First-principles data

DFT (r2SCAN) gives Fr2AgSbBr2Cl4 (I4/mmm) a volume of 32.8 Å³/atom. DFT (LDA) gives PdAuZn (Cm) a volume of 14.5 Å³/atom. DFT (PBEsol) gives Na2Ga2OSe3 (C2) (under uniaxial strain of -0.5% in the [010] direction) a volume of 22.1 Å³/atom. DFT (r2SCAN) gives Nb4Mo (P-1) a volume of 17.5 Å³/atom.